Simulation summary

(112̄0)-oriented rhombohedral Ti₃InS₆ surface in R3̄, slab thickness = 5.8 Å
functional: HSE06
remark: doubtful
electron affinity: 4.38 eV

tetragonal PtPd₄Cu₄ in I4/mmm
functional: EAM (force field)
remark: without LO-TO splitting
highest zone-center phonon frequency: 211 cm-1

(1 0 0)-oriented tetragonal In₂Ga₂BAs₅ surface in I4̄m2, slab thickness = 5.9 Å
functional: HSE06
work function: 4.87 eV

monoclinic RuCo₅Al₆ in C2/m, Ni_Co defect (site 1 of 3), 1 of 15 replaced
functional: r2SCAN
substitution energy: -0.21 eV

(1 1 0)-oriented rock-salt silver(I) bromide surface, slab thickness = 14.0 Å
functional: r2SCAN
surface energy: 0.36 J/m2

Rb2HOBr in P21/m, (010) surface, 8.8 Å film
functional: PBEsol+D3(BJ)
ionization energy: 4.77 eV

Na3Li2RuO4 in C2
functional: SevenNet-0 (machine-learned potential)
volume: 13.5 Å³/atom

orthorhombic BeCu₂SiSe₄ in Amm2
functional: r2SCAN
lattice constant a: 3.771 Å
lattice constant b: 7.544 Å
lattice constant c: 11.13 Å
density: 5.035 g/cm³
mean distance to the nearest neighbour: 2.291 Å
mean distance from Si to its 4 nearest neighbours: 2.345 Å

rhombohedral Y₄SeS₂ in R3̄m, Cl_S defect, 1 of 8 replaced
functional: BEEF-vdW
remark: doubtful: it includes the strain energy of another functional's geometry
substitution energy: 1.65 eV

orthorhombic W₂VSnS₈ in Imm2, neutral Vac_S defect (site 4 of 4), simulation box of 24 atoms
functional: r2SCAN
net spin moment of the cell: 2.004 μB
largest spin moment on one atom: 1.230 μB

chalcopyrite copper gallium disulfide, Pt_Ga defect, 1 of 8 replaced
functional: mBEEF
remark: doubtful: it includes the strain energy of another functional's geometry
substitution energy: 2.76 eV

(0 1 0)-oriented orthorhombic ordered AlAs₀.₆Sb₀.₄ surface in Imm2, slab thickness = 10.4 Å
functional: HSE06
mean distance to the nearest neighbour: 2.490 Å
distance between the film's outermost nuclei: 8.778 Å
shortest distance between two atoms: 2.425 Å

SnGe7Se8 in Pm, Bi substituting for Ge (site 5 of 7), 1 in 14
functional: r2SCAN+rVV10
calculated widest gap near the Fermi level: 0.720 eV
calculated gap between filled and empty levels: 0.000 eV

(0001)-oriented rhombohedral Ba₈Sr₆Ir surface in R3̄, slab thickness = 14.1 Å
functional: HSE06
calculated band gap: 0.00 eV

trigonal WMo₂VTe₈ in P3m1, neutral Teᵢ defect, 36-site supercell, all Δμ = 0 relative to the elemental phases
functional: PET-OMat-S (machine-learned potential)
remark: doubtful: it includes the strain energy of another functional's geometry
formation energy: 2.03 eV

monoclinic Ge₇S₂Te₅ in Cm, neutral S_Te defect (site 1 of 5), simulation box of 56 atoms
functional: r2SCAN
mean outward shift of the defect site's first shell of neighbours: -0.098 Å
largest shift of a host atom: 0.209 Å

monoclinic LaAuO₃ in P2₁/m, Co_Au defect, 1 of 6 replaced
functional: r2SCAN
lattice constant a: 3.970 Å
lattice constant b: 6.567 Å
lattice constant c: 6.167 Å
mean distance from the doped site to its 4 nearest neighbours: 1.842 Å
change in volume per atom: -1.323 %

(112̄0)-oriented trigonal ordered Rb₀.₅K₀.₅ZnP surface in P3̄m1, slab thickness = 6.1 Å
functional: HSE12
electron affinity: 2.29 eV

trigonal W₅AlN₆ in P3m1, neutral V_Al defect, simulation box of 48 atoms
functional: r2SCAN
density of states within about 0.4 eV of the Fermi level: 0.517 states/eV per atom

(112̄0)-oriented hexagonal Hf₂CSi surface in P6₃/mmc, slab thickness = 8.1 Å
functional: HSE06
calculated band gap: 0.00 eV

trigonal Hf₂TiSnS₈ in P3m1, neutral Ti_Hf defect (site 1 of 2), simulation box of 36 atoms
functional: HSE06+D3(BJ)
calculated widest gap near the Fermi level: 1.258 eV
calculated gap between filled and empty levels: 1.258 eV

cubic YbPt₃ in Pm3̄m
functional: r2SCAN
density of states within about 0.4 eV of the Fermi level: 0.735 states/eV per atom

monoclinic BaRh₂Si₂ in P2₁/c
functional: HSE06
density of states within about 0.4 eV of the Fermi level: 0.239 states/eV per atom

rhombohedral Nb₃Mo₄ in R3m, neutral V_Mo defect (next to 7 Mo and 7 Nb), 28-atom supercell, Mo-rich conditions
functional: SevenNet-l3i5 (machine-learned potential)
formation energy: 3.26 eV